First-principles data

Q: What does PET-OMAD-S (machine-learned potential) give for FeNi2O4 (space group Fd-3m, #227) (+1.6% biaxial strain in the (001) plane)?
A: The cell volume per atom is 9.2 Å3/atom.

Task: estimate the PBE result for a two-dimensional structure of ordered InSe0.5S0.5 (+2% biaxial strain in its plane).
Answer: elastic strain energy 4.652 meV/atom and mean normal membrane stress (tension positive) 1.270 N/m

Task: estimate the MACE-MPA-0 (machine-learned potential) result for ordered LiTa0.5Nb0.5O3 (space group R-3, #148) (+0.8% biaxial strain in the (0001) plane).
Answer: elastic strain energy 1.084 meV/atom and mean in-plane normal stress in the tension-positive convention 1.951 GPa

Task: estimate the MACE-MPA-0 (machine-learned potential) result for Ba3SrO4 (space group Pm-3m) (+3% uniaxial strain along [001]).
Answer: elastic strain energy 5.265 meV/atom and uniaxial tensile stress (negative in compression) 2.540 GPa

Q: What does PBE give for VNbC2 (space group P-6m2) (at 5 GPa)?
A: The total magnetic moment per atom is 0.16 μB per atom.

Task: estimate the PET-OMat-S (machine-learned potential) result for TiSi2C3 (space group I-4m2).
Answer: cell volume per atom 11.4 Å3/atom

Q: What does HSE06@PBE give for wurtzite MgTe (space group P63mc)?
A: The calculated VBM–CBM gap is 3.28 eV.
When it is measured, the band gap is 3.49 eV (β, wurtzite, direct).

Task: estimate the HSE06@PBE result for BiAlO3 (space group R3m, #160) (-2% biaxial strain in the (0001) plane).
Answer: calculated minimum direct band gap 3.998 eV